First-principles data

Crystal, System, Functional, Remark, "Minimum segregation energy over all sites, referenced to an interstitial site in bulk TiN (negative = attractive) [eV]"
interstitial H at the Σ5 (210)[001] symmetric tilt grain boundary in rock-salt TiN, one solute atom per 0.80 nm², DFT-PBEsol, not checked against measurements, -2.52